{"compound": "free-standing ZrO₂ slab (parent phase: tetragonal P42/nmc, orientation: (001), cation layers: 6)", "system": "indexed on a 3.6 × 3.6 × 5.2 Å cell, with 1 × (O added as a peroxide) on each face per 26 Å² cell", "method": "LDA on r2SCAN+rVV10 geometries", "remark": "not checked against measurements; the bare film is only metastable", "energy to add oxygen from O₂ to the adsorbate-free film as peroxide, per added atom (negative if downhill) [eV]": -0.458}
{"compound": "polar o-phase (Pca21) Hf₀.₅Zr₀.₅O₂ (101) film with 8 layers of metal ions and vacuum on both sides", "system": "polar axis c, Hf and Zr in alternate planes, 1×2 cell, with 1 × (F⁻ added on the positive face and O replaced by F on the negative face) per 74 Å² cell", "method": "r2SCAN+rVV10", "remark": "not checked against measurements; includes the effect of the field from its faces' net charge; the bare film is only metastable", "energy of reaction of HF with the clean slab to give surface charges and H₂O, per charge pair (negative if downhill) [eV]": -4.775}